Relaxed structures from a DFT study of these cases:
- a 2-atom Ta cluster on β-Si3N4(10-10) with 4.5 NH2 and 4.5 NH per nm²
- a single Ta adatom on β-Si3N4(10-10) with 4.5 NH2 and 4.5 NH per nm²
- a 3-atom Ta cluster on β-Si3N4(10-10) with 4.5 NH2 and 4.5 NH per nm²
- a 4-atom Ta cluster on β-Si3N4(10-10) with 4.5 NH2 and 4.5 NH per nm²
- a 5-atom Ta cluster on β-Si3N4(10-10) with 4.5 NH2 and 4.5 NH per nm²
- a 6-atom Ta cluster on β-Si3N4(10-10) with 4.5 NH2 and 4.5 NH per nm²

They can include metastable forms and reference structures, such as a clean host or a free molecule. Learned potentials proposed many of the starting structures, and made any amorphous part.

A slab (H30N54Si36Ta2, net moment 2 μB), relaxed in PBEsol with the first 48 atoms held:
122
Lattice="11.5584 0 0 -1.5723 11.451 0 0 0 27.6" pbc="T T F"
H 10.956 0.417 2
H 8.768 2.326 2
H 6.58 4.234 2
H 4.391 6.142 2
H 2.203 8.051 2
H 0.014 9.96 2
H 4.838 0.961 3.159
H 2.649 2.87 3.159
H 0.461 4.778 3.159
H 9.831 6.686 3.159
H 7.642 8.595 3.159
H 5.454 10.504 3.159
Si 10.872 0.317 3.477
Si 8.683 2.225 3.477
Si 6.495 4.134 3.477
Si 4.306 6.042 3.477
Si 2.118 7.951 3.477
Si -0.071 9.859 3.477
N 5.232 0.477 3.956
N 9.247 0.663 3.975
N 3.044 2.386 3.956
N 7.058 2.571 3.975
N 0.855 4.294 3.956
N 4.87 4.48 3.975
N 10.225 6.203 3.956
N 2.681 6.388 3.975
N 8.037 8.111 3.956
N 0.493 8.297 3.975
N 5.848 10.02 3.956
N 9.863 10.205 3.975
N 0.355 1.511 4.179
N 9.725 3.42 4.179
N 7.536 5.328 4.179
N 5.348 7.237 4.179
N 3.159 9.145 4.179
N 0.971 11.054 4.179
Si 1.998 1.186 4.629
Si -0.19 3.095 4.629
Si 9.18 5.004 4.629
Si 6.991 6.912 4.629
Si 4.803 8.82 4.629
Si 2.614 10.729 4.629
Si 6.138 1.516 4.997
Si 3.95 3.425 4.997
Si 1.761 5.333 4.997
Si -0.427 7.242 4.997
Si 8.943 9.15 4.997
Si 6.754 11.059 4.997
N 0.687 6.319 5.939
N 7.262 0.607 5.969
N 5.068 2.511 5.957
N 2.87 4.405 5.95
N 10.056 8.226 5.959
N 7.878 10.149 5.971
N 9.29 5.124 6.35
N 2.148 1.304 6.359
N -0.037 3.233 6.357
N 7.084 7.003 6.359
N 4.899 8.898 6.362
N 2.734 10.813 6.362
Si 3.235 0.347 7.317
Si 1.05 2.277 7.31
Si 10.408 4.181 7.283
Si 8.201 6.078 7.312
Si 6.02 7.985 7.325
Si 3.842 9.889 7.331
Si 7.378 0.732 7.713
Si 5.176 2.642 7.691
Si 2.998 4.559 7.677
Si 0.832 6.458 7.659
Si 10.178 8.341 7.692
Si 7.998 10.271 7.715
N 2.461 6.137 8.083
N 0.264 8.007 8.145
N 9.017 0.399 8.243
N 0.144 1.145 8.238
N 6.79 2.296 8.211
N 4.618 4.221 8.162
N 9.624 9.889 8.231
N 4.088 1.457 8.334
N 9.441 3.15 8.271
N -0.233 5.237 8.339
N 9.166 7.094 8.317
N 6.944 9.053 8.305
N 4.738 10.978 8.317
N 1.939 3.341 8.403
N 7.298 5.06 8.38
N 5.133 6.976 8.428
N 2.959 8.874 8.442
N 0.777 10.751 8.382
Si 10.129 1.637 8.792
Si 7.858 3.491 8.877
Si 5.68 5.388 8.901
Si 3.487 7.277 8.895
Si 1.302 9.181 8.891
Si -0.861 11.097 8.863
H 2.586 2.74 8.95
H 10.674 5.759 8.957
H 4.415 1.042 9.208
H 8.88 7.171 9.294
H 6.899 8.903 9.312
H 4.894 10.672 9.277
Ta 0.189 3.702 9.974
N 10.384 1.917 10.503
N 3.278 6.883 10.543
N 7.943 3.289 10.591
N 5.645 5.08 10.599
N 0.96 8.995 10.573
N -1.027 11.158 10.588
H 2.437 6.311 10.793
H 0.862 8.018 10.886
H 1.137 0.446 10.995
H 10.837 1.107 10.961
H 9.514 2.193 10.989
H 7.028 3.448 11.031
H 8.632 3.934 11.017
H 4.718 5.306 10.986
H -0.718 10.266 10.999
H 6.35 5.588 11.137
H 1.54 9.504 11.242
H 3.566 7.493 11.305
Ta 0.599 4.744 11.903

A slab (H30N54Si36Ta2, net moment 2 μB), relaxed in rev-vdW-DF2 with the first 48 atoms held:
122
Lattice="11.5584 0 0 -1.5723 11.451 0 0 0 27.6" pbc="T T F"
H 10.956 0.417 2
H 8.768 2.326 2
H 6.58 4.234 2
H 4.391 6.142 2
H 2.203 8.051 2
H 0.014 9.96 2
H 4.838 0.961 3.159
H 2.649 2.87 3.159
H 0.461 4.778 3.159
H 9.831 6.686 3.159
H 7.642 8.595 3.159
H 5.454 10.504 3.159
Si 10.872 0.317 3.477
Si 8.683 2.225 3.477
Si 6.495 4.134 3.477
Si 4.306 6.042 3.477
Si 2.118 7.951 3.477
Si -0.071 9.859 3.477
N 5.232 0.477 3.956
N 9.247 0.663 3.975
N 3.044 2.386 3.956
N 7.058 2.571 3.975
N 0.855 4.294 3.956
N 4.87 4.48 3.975
N 10.225 6.203 3.956
N 2.681 6.388 3.975
N 8.037 8.111 3.956
N 0.493 8.297 3.975
N 5.848 10.02 3.956
N 9.863 10.205 3.975
N 0.355 1.511 4.179
N 9.725 3.42 4.179
N 7.536 5.328 4.179
N 5.348 7.237 4.179
N 3.159 9.145 4.179
N 0.971 11.054 4.179
Si 1.998 1.186 4.629
Si -0.19 3.095 4.629
Si 9.18 5.004 4.629
Si 6.991 6.912 4.629
Si 4.803 8.82 4.629
Si 2.614 10.729 4.629
Si 6.138 1.516 4.997
Si 3.95 3.425 4.997
Si 1.761 5.333 4.997
Si -0.427 7.242 4.997
Si 8.943 9.15 4.997
Si 6.754 11.059 4.997
N 0.685 6.315 5.944
N 7.262 0.604 5.973
N 5.065 2.508 5.961
N 2.869 4.404 5.954
N 10.056 8.225 5.961
N 7.877 10.147 5.974
N 2.14 1.296 6.362
N -0.041 3.231 6.365
N 9.287 5.124 6.356
N 7.081 7.003 6.362
N 4.895 8.898 6.365
N 2.725 10.809 6.364
Si 3.232 0.344 7.326
Si 1.052 2.273 7.315
Si 10.405 4.183 7.294
Si 8.198 6.081 7.322
Si 6.018 7.986 7.332
Si 3.838 9.889 7.336
Si 7.38 0.734 7.72
Si 5.177 2.644 7.698
Si 3.003 4.564 7.683
Si 0.833 6.462 7.667
Si 10.181 8.348 7.696
Si 7.999 10.273 7.722
N 2.465 6.143 8.094
N 0.269 8.015 8.146
N 6.795 2.301 8.213
N 4.623 4.226 8.17
N 9.631 9.9 8.226
N 9.021 0.402 8.251
N 0.147 1.164 8.276
N 4.093 1.454 8.331
N 9.449 3.154 8.297
N 9.165 7.102 8.325
N 6.952 9.049 8.313
N 4.746 10.974 8.317
N 1.928 3.356 8.4
N 7.301 5.065 8.4
N -0.236 5.243 8.357
N 5.134 6.981 8.443
N 0.776 10.76 8.407
N 2.957 8.882 8.455
Si 10.123 1.636 8.826
Si 7.858 3.492 8.892
Si 5.68 5.394 8.922
Si 3.488 7.287 8.909
Si 1.302 9.186 8.91
Si -0.863 11.103 8.886
H 2.516 2.789 9.033
H 10.658 5.771 8.951
H 4.322 1.109 9.264
H 8.847 7.216 9.288
H 6.827 8.97 9.321
H 4.798 10.75 9.31
Ta 0.197 3.727 10.055
N 10.37 1.914 10.544
N 7.91 3.265 10.608
N 5.634 5.079 10.621
N 3.283 6.91 10.563
N 0.96 8.986 10.591
N -1.054 11.131 10.612
H 2.449 6.348 10.833
H 0.862 8.015 10.911
H 10.82 1.112 11.009
H 9.506 2.178 11.035
H 6.985 3.364 11.036
H 4.712 5.28 11.021
H -0.807 10.225 11.022
H 1.124 0.384 11.056
H 8.555 3.921 11.075
H 6.34 5.569 11.174
H 3.591 7.521 11.316
H 1.516 9.508 11.269
Ta 0.631 4.759 11.996

A slab (H30N54Si36Ta3, net moment 1 μB), relaxed in r2SCAN+rVV10 with the first 48 atoms held:
123
Lattice="11.5584 0 0 -1.5723 11.451 0 0 0 27.6" pbc="T T F"
H 10.956 0.417 2
H 8.768 2.326 2
H 6.58 4.234 2
H 4.391 6.142 2
H 2.203 8.051 2
H 0.014 9.96 2
H 4.838 0.961 3.159
H 2.649 2.87 3.159
H 0.461 4.778 3.159
H 9.831 6.686 3.159
H 7.642 8.595 3.159
H 5.454 10.504 3.159
Si 10.872 0.317 3.477
Si 8.683 2.225 3.477
Si 6.495 4.134 3.477
Si 4.306 6.042 3.477
Si 2.118 7.951 3.477
Si -0.071 9.859 3.477
N 5.232 0.477 3.956
N 9.247 0.663 3.975
N 3.044 2.386 3.956
N 7.058 2.571 3.975
N 0.855 4.294 3.956
N 4.87 4.48 3.975
N 10.225 6.203 3.956
N 2.681 6.388 3.975
N 8.037 8.111 3.956
N 0.493 8.297 3.975
N 5.848 10.02 3.956
N 9.863 10.205 3.975
N 0.355 1.511 4.179
N 9.725 3.42 4.179
N 7.536 5.328 4.179
N 5.348 7.237 4.179
N 3.159 9.145 4.179
N 0.971 11.054 4.179
Si 1.998 1.186 4.629
Si -0.19 3.095 4.629
Si 9.18 5.004 4.629
Si 6.991 6.912 4.629
Si 4.803 8.82 4.629
Si 2.614 10.729 4.629
Si 6.138 1.516 4.997
Si 3.95 3.425 4.997
Si 1.761 5.333 4.997
Si -0.427 7.242 4.997
Si 8.943 9.15 4.997
Si 6.754 11.059 4.997
N 7.252 0.597 5.936
N 5.064 2.506 5.948
N 10.056 8.226 5.947
N 7.861 10.132 5.943
N 2.881 4.427 5.962
N 0.699 6.33 5.962
N 7.121 6.997 6.348
N 2.715 10.829 6.346
N 2.103 1.279 6.358
N -0.085 3.176 6.361
N 9.296 5.084 6.358
N 4.928 8.93 6.351
Si 3.228 0.365 7.31
Si 1.041 2.266 7.321
Si 10.418 4.172 7.321
Si 8.238 6.074 7.31
Si 6.045 7.989 7.258
Si 3.846 9.925 7.293
Si 7.377 0.729 7.658
Si 5.194 2.63 7.675
Si 3.009 4.553 7.698
Si 0.821 6.463 7.7
Si 10.183 8.366 7.672
Si 7.995 10.288 7.665
N 9.027 0.417 8.088
N 6.835 2.3 8.148
N 9.624 9.946 8.12
N 4.651 4.207 8.158
N 2.466 6.136 8.236
N 0.251 8.038 8.169
N 4.158 1.418 8.289
N 1.958 3.342 8.289
N -0.23 5.252 8.288
N 5.155 6.962 8.327
N 9.121 7.171 8.284
N 2.92 8.885 8.307
N 6.969 9.028 8.328
N 4.793 10.951 8.266
N 0.147 1.24 8.412
N 9.517 3.152 8.412
N 7.335 5.057 8.381
N 0.755 10.796 8.387
Si 10.064 1.569 8.846
Si 5.697 5.394 8.85
Si 3.538 7.366 8.839
Si 1.312 9.22 8.847
Si 7.869 3.486 8.865
H 7.608 8.431 8.894
Si -0.881 11.1 8.87
H 4.295 1.136 9.251
H 2.031 3.105 9.268
H -0.196 5.048 9.277
H 9.119 7.007 9.286
H 4.714 10.922 9.309
Ta 5.795 8.985 10.271
N -1.041 10.823 10.541
N 9.848 1.313 10.593
N 7.721 3.304 10.565
N 5.439 5.329 10.551
N 3.837 7.631 10.554
N 1.323 8.972 10.555
H 9.665 10.412 10.943
H 10.724 1.032 11.028
H 9.495 2.172 11.02
H 7.134 2.572 10.951
H 5.416 4.405 10.959
H 4.146 6.779 11.02
H 3.018 8.012 11.022
H 0.398 8.905 10.961
H 6.054 5.934 11.096
H 1.84 9.677 11.073
H 7.817 4.089 11.19
H -0.412 11.184 11.24
Ta 6.636 11.196 11.376
Ta 7.397 9.03 12.113

A slab (H30N54Si36Ta3, net moment 1 μB), relaxed in r2SCAN+rVV10 with the first 48 atoms held:
123
Lattice="11.5584 0 0 -1.5723 11.451 0 0 0 27.6" pbc="T T F"
H 10.956 0.417 2
H 8.768 2.326 2
H 6.58 4.234 2
H 4.391 6.142 2
H 2.203 8.051 2
H 0.014 9.96 2
H 4.838 0.961 3.159
H 2.649 2.87 3.159
H 0.461 4.778 3.159
H 9.831 6.686 3.159
H 7.642 8.595 3.159
H 5.454 10.504 3.159
Si 10.872 0.317 3.477
Si 8.683 2.225 3.477
Si 6.495 4.134 3.477
Si 4.306 6.042 3.477
Si 2.118 7.951 3.477
Si -0.071 9.859 3.477
N 5.232 0.477 3.956
N 9.247 0.663 3.975
N 3.044 2.386 3.956
N 7.058 2.571 3.975
N 0.855 4.294 3.956
N 4.87 4.48 3.975
N 10.225 6.203 3.956
N 2.681 6.388 3.975
N 8.037 8.111 3.956
N 0.493 8.297 3.975
N 5.848 10.02 3.956
N 9.863 10.205 3.975
N 0.355 1.511 4.179
N 9.725 3.42 4.179
N 7.536 5.328 4.179
N 5.348 7.237 4.179
N 3.159 9.145 4.179
N 0.971 11.054 4.179
Si 1.998 1.186 4.629
Si -0.19 3.095 4.629
Si 9.18 5.004 4.629
Si 6.991 6.912 4.629
Si 4.803 8.82 4.629
Si 2.614 10.729 4.629
Si 6.138 1.516 4.997
Si 3.95 3.425 4.997
Si 1.761 5.333 4.997
Si -0.427 7.242 4.997
Si 8.943 9.15 4.997
Si 6.754 11.059 4.997
N 2.869 4.412 5.945
N 0.689 6.329 5.94
N 10.063 8.229 5.933
N 7.861 10.131 5.944
N 7.256 0.603 5.954
N 5.068 2.508 5.951
N 2.116 1.271 6.358
N -0.064 3.194 6.364
N 9.317 5.116 6.364
N 7.101 7.001 6.352
N 4.909 8.901 6.356
N 2.725 10.81 6.358
Si 3.231 0.347 7.315
Si 1.048 2.253 7.314
Si 10.414 4.174 7.311
Si 8.214 6.076 7.3
Si 6.027 7.981 7.311
Si 3.845 9.891 7.314
Si 10.173 8.376 7.643
Si 7.38 0.728 7.687
Si 5.19 2.637 7.684
Si 2.999 4.548 7.669
Si 0.835 6.464 7.65
Si 7.983 10.259 7.67
N 4.622 4.213 8.141
N 2.448 6.13 8.135
N 9.627 9.931 8.108
N 9.02 0.38 8.16
N 6.831 2.307 8.187
N 0.24 8.015 8.156
N 4.131 1.432 8.293
N 9.517 3.125 8.345
N 1.922 3.36 8.3
N 7.302 5.042 8.329
N -0.232 5.26 8.348
N 9.165 7.125 8.301
N 6.961 9.035 8.286
N 4.757 10.968 8.291
N 0.156 1.22 8.38
N 5.136 6.954 8.376
N 2.948 8.867 8.393
N 0.76 10.768 8.39
Si 7.906 3.514 8.843
Si 10.073 1.567 8.854
Si 5.687 5.378 8.857
Si 3.514 7.288 8.876
Si 1.318 9.195 8.876
Si -0.888 11.09 8.854
H 0.323 4.671 8.976
H 4.334 1.101 9.226
H 2.166 3.009 9.217
H 8.654 7.403 9.204
H 4.931 10.655 9.236
H 7.029 8.812 9.277
Ta 10.362 6.522 10.2
N 5.666 5.073 10.545
N 1.218 8.878 10.549
N -1.192 10.852 10.524
N 9.868 1.502 10.566
N 7.889 3.46 10.61
N 3.486 6.985 10.561
H 10.12 9.901 10.801
H 10.218 0.62 10.935
H 8.183 2.52 10.903
H 6.931 3.675 10.918
H 10.385 2.245 11.043
H 4.76 5.229 10.972
H 2.593 7.14 11.013
H 0.317 8.639 10.973
H 6.392 5.583 11.075
H 4.231 7.395 11.11
H 1.807 9.369 11.207
H -0.579 11.262 11.215
Ta 9.34 4.807 11.702
Ta 8.581 7.109 11.867

A slab (H30N54Si36Ta3, net moment 1 μB), relaxed in r2SCAN+rVV10 with the first 48 atoms held:
123
Lattice="11.5584 0 0 -1.5723 11.451 0 0 0 27.6" pbc="T T F"
H 10.956 0.417 2
H 8.768 2.326 2
H 6.58 4.234 2
H 4.391 6.142 2
H 2.203 8.051 2
H 0.014 9.96 2
H 4.838 0.961 3.159
H 2.649 2.87 3.159
H 0.461 4.778 3.159
H 9.831 6.686 3.159
H 7.642 8.595 3.159
H 5.454 10.504 3.159
Si 10.872 0.317 3.477
Si 8.683 2.225 3.477
Si 6.495 4.134 3.477
Si 4.306 6.042 3.477
Si 2.118 7.951 3.477
Si -0.071 9.859 3.477
N 5.232 0.477 3.956
N 9.247 0.663 3.975
N 3.044 2.386 3.956
N 7.058 2.571 3.975
N 0.855 4.294 3.956
N 4.87 4.48 3.975
N 10.225 6.203 3.956
N 2.681 6.388 3.975
N 8.037 8.111 3.956
N 0.493 8.297 3.975
N 5.848 10.02 3.956
N 9.863 10.205 3.975
N 0.355 1.511 4.179
N 9.725 3.42 4.179
N 7.536 5.328 4.179
N 5.348 7.237 4.179
N 3.159 9.145 4.179
N 0.971 11.054 4.179
Si 1.998 1.186 4.629
Si -0.19 3.095 4.629
Si 9.18 5.004 4.629
Si 6.991 6.912 4.629
Si 4.803 8.82 4.629
Si 2.614 10.729 4.629
Si 6.138 1.516 4.997
Si 3.95 3.425 4.997
Si 1.761 5.333 4.997
Si -0.427 7.242 4.997
Si 8.943 9.15 4.997
Si 6.754 11.059 4.997
N 7.256 0.606 5.947
N 5.062 2.509 5.944
N 2.872 4.413 5.941
N 0.696 6.321 5.914
N 10.048 8.226 5.941
N 7.86 10.137 5.949
N 2.118 1.255 6.365
N -0.058 3.202 6.367
N 9.32 5.126 6.369
N 7.089 6.983 6.36
N 4.911 8.89 6.359
N 2.731 10.809 6.36
Si 3.218 0.308 7.331
Si 1.048 2.249 7.304
Si 10.43 4.2 7.324
Si 8.227 6.088 7.321
Si 6.023 7.97 7.313
Si 3.83 9.872 7.315
Si 0.857 6.478 7.61
Si 7.36 0.727 7.675
Si 5.176 2.616 7.67
Si 3.002 4.531 7.661
Si 10.188 8.382 7.667
Si 7.972 10.27 7.672
N 4.623 4.193 8.142
N 2.468 6.106 8.135
N 0.273 8.03 8.057
N 9.601 9.948 8.145
N 8.992 0.392 8.171
N 6.811 2.305 8.151
N 4.133 1.405 8.314
N 1.95 3.325 8.313
N -0.17 5.255 8.342
N 9.152 7.155 8.301
N 6.926 9.057 8.295
N 4.743 10.963 8.307
N 0.147 1.214 8.361
N 9.522 3.142 8.353
N 7.326 5.052 8.387
N 5.143 6.946 8.413
N 2.957 8.841 8.375
N 0.748 10.728 8.394
Si 10.078 1.568 8.83
Si 5.687 5.359 8.844
Si -0.858 11.082 8.815
Si 7.893 3.47 8.851
H 0.42 4.643 8.91
Si 3.494 7.302 8.853
H 4.546 0.93 9.109
H 2.368 2.835 9.095
H 5.174 10.475 9.082
Si 1.397 9.241 9.177
H 8.877 7.247 9.279
H 7.093 8.77 9.251
Ta -0.096 7.26 10.125
N 5.584 5.042 10.537
H 3.255 10.194 10.494
N 10.07 1.36 10.558
N 7.866 3.193 10.554
N 3.368 7.179 10.618
N 2.25 10.155 10.634
N -0.944 10.999 10.6
H 11.297 0.028 10.857
H 9.135 1.492 10.934
H 6.95 3.381 10.944
H 4.692 4.805 10.941
H 2.785 6.38 10.891
H 1.935 11.077 10.918
H 1.367 0.127 11.008
H 10.656 2.051 11.021
H 8.544 3.746 11.069
H 4.26 7.103 11.095
H 6.163 5.549 11.192
Ta -0.951 9.034 11.589
Ta 1.483 8.411 11.685

A slab (H30N54Si36Ta3, net moment 1 μB), relaxed in r2SCAN+rVV10 with the first 48 atoms held:
123
Lattice="11.5584 0 0 -1.5723 11.451 0 0 0 27.6" pbc="T T F"
H 10.956 0.417 2
H 8.768 2.326 2
H 6.58 4.234 2
H 4.391 6.142 2
H 2.203 8.051 2
H 0.014 9.96 2
H 4.838 0.961 3.159
H 2.649 2.87 3.159
H 0.461 4.778 3.159
H 9.831 6.686 3.159
H 7.642 8.595 3.159
H 5.454 10.504 3.159
Si 10.872 0.317 3.477
Si 8.683 2.225 3.477
Si 6.495 4.134 3.477
Si 4.306 6.042 3.477
Si 2.118 7.951 3.477
Si -0.071 9.859 3.477
N 5.232 0.477 3.956
N 9.247 0.663 3.975
N 3.044 2.386 3.956
N 7.058 2.571 3.975
N 0.855 4.294 3.956
N 4.87 4.48 3.975
N 10.225 6.203 3.956
N 2.681 6.388 3.975
N 8.037 8.111 3.956
N 0.493 8.297 3.975
N 5.848 10.02 3.956
N 9.863 10.205 3.975
N 0.355 1.511 4.179
N 9.725 3.42 4.179
N 7.536 5.328 4.179
N 5.348 7.237 4.179
N 3.159 9.145 4.179
N 0.971 11.054 4.179
Si 1.998 1.186 4.629
Si -0.19 3.095 4.629
Si 9.18 5.004 4.629
Si 6.991 6.912 4.629
Si 4.803 8.82 4.629
Si 2.614 10.729 4.629
Si 6.138 1.516 4.997
Si 3.95 3.425 4.997
Si 1.761 5.333 4.997
Si -0.427 7.242 4.997
Si 8.943 9.15 4.997
Si 6.754 11.059 4.997
N 7.266 0.598 5.922
N 5.054 2.5 5.943
N 2.867 4.414 5.949
N 0.693 6.335 5.946
N 10.055 8.232 5.941
N 7.866 10.141 5.947
N 2.097 1.257 6.358
N -0.073 3.174 6.358
N 9.3 5.09 6.358
N 7.109 6.982 6.364
N 4.928 8.921 6.367
N 2.749 10.844 6.368
Si 3.23 0.359 7.318
Si 1.033 2.246 7.311
Si 10.402 4.155 7.31
Si 8.205 6.032 7.328
Si 6.037 7.972 7.306
Si 3.861 9.923 7.325
Si 7.423 0.75 7.625
Si 5.193 2.651 7.673
Si 2.98 4.543 7.674
Si 0.798 6.451 7.675
Si 10.165 8.332 7.665
Si 7.995 10.255 7.67
N 6.836 2.301 8.068
N 9.617 9.904 8.142
N 9.039 0.377 8.171
N 4.604 4.219 8.151
N 2.428 6.118 8.172
N 0.241 8.024 8.156
N 4.145 1.43 8.295
N 1.927 3.335 8.304
N -0.24 5.235 8.315
N 9.13 7.118 8.312
N 6.942 9.048 8.31
N 4.818 10.976 8.339
N 0.146 1.216 8.397
N 9.524 3.126 8.363
N 7.304 5 8.382
N 5.137 6.94 8.368
N 2.95 8.871 8.365
N 0.752 10.775 8.383
Si 5.704 5.353 8.82
Si 3.51 7.294 8.838
Si 1.315 9.197 8.845
Si -0.893 11.086 8.834
Si 10.058 1.595 8.856
H 5.388 10.375 8.937
H 0.25 4.707 9.029
H 9.556 6.623 9.088
H 7.324 8.583 9.125
H 2.177 2.988 9.222
Si 7.966 3.526 9.176
H 3.932 1.465 9.292
Ta 6.477 1.539 10.144
H 9.825 4.557 10.426
N 1.265 8.925 10.549
N -1.156 10.882 10.534
N 8.83 4.468 10.613
N 5.633 5.264 10.607
N 3.502 7.082 10.565
N 10.028 1.622 10.654
H 10.034 9.994 10.841
H 10.838 2.185 10.935
H 8.496 5.368 10.945
H 4.745 5.74 10.876
H 2.567 7.206 10.941
H 10.273 0.691 10.993
H 6.375 5.843 11.01
H 4.078 7.78 11.029
H 0.351 8.853 10.968
H 1.839 9.543 11.113
H -0.475 11.23 11.194
Ta 8.137 2.656 11.621
Ta 5.667 3.304 11.616

A slab (H30N54Si36Ta3, net moment 3 μB), relaxed in r2SCAN+rVV10 with the first 48 atoms held:
123
Lattice="11.5584 0 0 -1.5723 11.451 0 0 0 27.6" pbc="T T F"
H 10.956 0.417 2
H 8.768 2.326 2
H 6.58 4.234 2
H 4.391 6.142 2
H 2.203 8.051 2
H 0.014 9.96 2
H 4.838 0.961 3.159
H 2.649 2.87 3.159
H 0.461 4.778 3.159
H 9.831 6.686 3.159
H 7.642 8.595 3.159
H 5.454 10.504 3.159
Si 10.872 0.317 3.477
Si 8.683 2.225 3.477
Si 6.495 4.134 3.477
Si 4.306 6.042 3.477
Si 2.118 7.951 3.477
Si -0.071 9.859 3.477
N 5.232 0.477 3.956
N 9.247 0.663 3.975
N 3.044 2.386 3.956
N 7.058 2.571 3.975
N 0.855 4.294 3.956
N 4.87 4.48 3.975
N 10.225 6.203 3.956
N 2.681 6.388 3.975
N 8.037 8.111 3.956
N 0.493 8.297 3.975
N 5.848 10.02 3.956
N 9.863 10.205 3.975
N 0.355 1.511 4.179
N 9.725 3.42 4.179
N 7.536 5.328 4.179
N 5.348 7.237 4.179
N 3.159 9.145 4.179
N 0.971 11.054 4.179
Si 1.998 1.186 4.629
Si -0.19 3.095 4.629
Si 9.18 5.004 4.629
Si 6.991 6.912 4.629
Si 4.803 8.82 4.629
Si 2.614 10.729 4.629
Si 6.138 1.516 4.997
Si 3.95 3.425 4.997
Si 1.761 5.333 4.997
Si -0.427 7.242 4.997
Si 8.943 9.15 4.997
Si 6.754 11.059 4.997
N 7.254 0.599 5.936
N 5.064 2.505 5.947
N 10.055 8.225 5.946
N 7.861 10.132 5.944
N 2.88 4.427 5.961
N 0.699 6.33 5.963
N 7.121 6.997 6.349
N 2.716 10.827 6.347
N 2.104 1.28 6.359
N -0.084 3.176 6.361
N 9.296 5.084 6.359
N 4.926 8.925 6.351
Si 3.228 0.364 7.311
Si 1.042 2.266 7.321
Si 10.418 4.171 7.32
Si 8.236 6.073 7.311
Si 6.042 7.986 7.258
Si 3.847 9.922 7.295
Si 7.377 0.73 7.659
Si 5.194 2.63 7.674
Si 3.009 4.554 7.697
Si 0.821 6.462 7.7
Si 10.185 8.367 7.671
Si 7.995 10.286 7.666
N 9.024 0.411 8.101
N 6.835 2.302 8.15
N 9.625 9.946 8.119
N 4.651 4.207 8.152
N 2.466 6.137 8.236
N 0.251 8.037 8.17
N 4.157 1.42 8.29
N 1.958 3.343 8.289
N -0.232 5.252 8.289
N 5.157 6.961 8.334
N 9.121 7.171 8.284
N 2.919 8.884 8.312
N 6.973 9.022 8.327
N 4.791 10.954 8.262
N 0.146 1.24 8.411
N 9.516 3.15 8.41
N 7.335 5.058 8.384
N 0.756 10.796 8.388
Si 10.064 1.568 8.848
Si 3.539 7.366 8.844
Si 1.312 9.22 8.848
Si 7.869 3.487 8.866
Si 5.695 5.391 8.854
H 7.626 8.418 8.87
Si -0.88 11.1 8.87
H 4.317 1.119 9.243
H 2.038 3.101 9.266
H -0.191 5.042 9.276
H 9.141 6.987 9.282
H 4.768 10.883 9.31
Ta 5.816 8.94 10.269
N 5.422 5.307 10.549
N -1.041 10.825 10.541
N 9.848 1.324 10.598
N 7.738 3.314 10.571
N 3.833 7.622 10.56
N 1.319 8.973 10.557
H 9.652 10.43 10.94
H 10.726 1.053 11.034
H 9.491 2.189 11.011
H 7.127 2.603 10.958
H 5.37 4.383 10.953
H 4.125 6.767 11.031
H 3.018 8.019 11.023
H 0.392 8.905 10.959
H 6.017 5.912 11.117
H 1.829 9.683 11.076
H 7.799 4.124 11.171
H -0.41 11.186 11.239
Ta 6.648 11.201 11.361
Ta 7.434 9.007 12.052
